Simulation summary

Calculations on hexagonal tungsten tin selenide WSnSe4 (P-6m2) with rev-vdW-DF2 yield a lattice parameter a of 3.509 angstrom and a c lattice constant of 13.00 angstrom. With DFT (PBEsol), we obtain for InGa2AlP4 (R3m) a lattice parameter a of 3.924 angstrom and a c lattice constant of 38.60 angstrom. Calculations on a Pb_Sc center in rhombohedral scandium zinc indium oxide ScZnInO4 (R3m) (1 in 4) with DFT (PBE) yield a lattice parameter a of 3.490 angstrom, a c lattice constant of 26.93 angstrom, an average distance from the dopant site to its 5 nearest neighbors of 2.215 angstrom and a ΔV/V (per-atom volumes) of 3.390 %. Calculations on a nanosheet of BiSbSTe2 with DFT (PBEsol) yield a lattice parameter a of 4.168 angstrom, a nearest-neighbor distance averaged over all atoms of 2.909 angstrom, a distance between the outermost atomic planes of 7.167 angstrom and an average distance between S and its 3 nearest neighbours of 2.746 angstrom.